DFT results

orthorhombic Hf-Au-Ga compound HfAu₄Ga(100) surface (Cmmm, no. 65) (7.3 Å thick layer) was studied in SevenNet-l3i5 (machine-learned potential), where its surface energy equals 0.6 J/m2.
trigonal ordered Cs₀.₅Na₀.₅CdSb(112̄0) surface (P3̄m1, no. 164) (7.3 Å thick layer) was studied in DFT-r2SCAN, where its surface energy equals 0.4 J/m2.
Within DFT-HSE06, the (110) surface of LaHfRh2 (P4/mmm) (4.6 Å film) (remark: doubtful: it includes the strain energy of another functional's geometry) is found to have a surface energy of 1.1 J/m2.
Within r2SCAN+SOC, the (010) face of orthorhombic Th₂Al₂C₃ (thorium aluminum carbide) (Pnnm, no. 58) (5.8 Å thick layer) is found to have a surface energy of 1.9 J/m2.
tetragonal Ti-Ta-Mo-Al compound TiTaMoAl(110) surface (P4mm, no. 99) (6.9 Å thick layer) was studied in rev-vdW-DF2 (remark: doubtful: it includes the strain energy of another functional's geometry), where its surface energy equals 2.4 J/m2.
tetragonal Hf-Ti-Cu compound HfTiCu(110) surface (P4/nmm, no. 129) (10.8 Å thick layer) was studied in MACE-MPA-0 (machine-learned potential), where its surface energy equals 1.7 J/m2.
orthorhombic ordered In₀.₂Al₀.₈P₀.₄As₀.₆(100) surface (Imm2, no. 44) (4.0 Å thick layer) was studied in optB86b-vdW (remark: doubtful: it includes the strain energy of another functional's geometry), where its surface energy equals 0.8 J/m2.
The (001) face of tetragonal Rb₂CrCl₄ (rubidium chromium chloride) (I4/mmm, no. 139) (7.9 Å thick layer) was studied in TM (remark: doubtful: it includes the strain energy of another functional's geometry), where its surface energy equals 0.1 J/m2.
Within PET-OMat-S (machine-learned potential), the (010) face of monoclinic Ca₂FeReO₆ (calcium iron rhenium oxide) (P2₁/c, no. 14) (11.1 Å thick layer) is found to have a surface energy of 1.0 J/m2.
Within DFT-r2SCAN, bialkali antimonide K₂CsSb(110) surface (6.0 Å thick layer) is found to have a surface energy of 0.2 J/m2.
Within r2SCAN+D3(BJ)-ATM+SOC, tetragonal Hf-Zr-Ag compound HfZrAg(100) surface (I4mm, no. 107) (4.8 Å thick layer) (remark: doubtful: it includes the strain energy of another functional's geometry) is found to have a surface energy of 2.1 J/m2.
Within DFT-HSE06, orthorhombic PtSiS(100) surface (Pca2₁, no. 29) (5.8 Å thick layer) (remark: doubtful: it includes the strain energy of another functional's geometry) is found to have a surface energy of 0.5 J/m2.
Within rVV10, rhombohedral Rh(0001) surface (R3̄m, no. 166) (19.6 Å thick layer) (remark: doubtful: it includes the strain energy of another functional's geometry) is found to have a surface energy of 2.2 J/m2.
The (112̄0) face of trigonal RbHgTlCl₆ (rubidium mercury thallium chloride) (P312, no. 149) (3.4 Å thick layer) was studied in HISS (remark: doubtful: it includes the strain energy of another functional's geometry), where its surface energy equals 0.1 J/m2.
Within DFT-HSE06, trigonal Sr-Pt-Au compound Sr₆Pt₂Au(112̄0) surface (P3̄1m, no. 162) (7.4 Å thick layer) (remark: doubtful: it includes the strain energy of another functional's geometry) is found to have a surface energy of 0.6 J/m2.
The (111) surface of BaBi3 (Pm-3m) (11.7 Å film) was studied in DFT-PBEsol, where its surface energy equals 0.4 J/m2.
orthorhombic Zr-Pt-Pd compound ZrPtPd₂(001) surface (Cmcm, no. 63) (9.2 Å thick layer) was studied in DFT-r2SCAN, where its surface energy equals 1.7 J/m2.
Within r2SCAN+rVV10, the (110) surface of Ta2SnO6 (C2/m) (3.5 Å film) (remark: doubtful: it includes the strain energy of another functional's geometry) is found to have a surface energy of 0.8 J/m2.
The (11-20) surface of YScSe2 (R3m) (5.7 Å film) was studied in DFT (LDA) (remark: doubtful: it includes the strain energy of another functional's geometry), where its surface energy equals 1.2 J/m2.
Within mBEEF, the (110) face of tetragonal SnSe (tin selenide) (I4/mmm, no. 139) (6.0 Å thick layer) (remark: doubtful: it includes the strain energy of another functional's geometry) is found to have a surface energy of 0.1 J/m2.
Within DFT-PBEsol, tetragonal Pd-Al compound Pd₈Al(001) surface (I4/mmm, no. 139) (3.9 Å thick layer) is found to have a surface energy of 1.9 J/m2.
hexagonal Au-Bi compound Au₂Bi₃(0001) surface (P6₃/mmc, no. 194) (13.3 Å thick layer) was studied in r2SCAN+SOC, where its surface energy equals 0.4 J/m2.
Within DFT-r2SCAN, monoclinic CdPbOCl₂(001) surface (P2₁/c, no. 14) (8.9 Å thick layer) is found to have a surface energy of 0.5 J/m2.
monoclinic Pt-Cu-Ga compound Pt₄CuGa(100) surface (C2/m, no. 12) (16.5 Å thick layer) was studied in DFT-r2SCAN, where its surface energy equals 1.8 J/m2.